When a neutral Nb vacancy (12-fold site) in Nb4Ru5Ir in P-1 (30-atom cell) is calculated with r²SCAN, the average outward breathing displacement of the defect's nearest neighbours is -0.073 Å and the maximum atomic displacement in the host lattice is 0.537 Å.
When InZn3Pd4Sr2 in P-4m2 is calculated with r²SCAN, the density of states within about 0.4 eV of the Fermi energy is 0.362 states/eV per atom.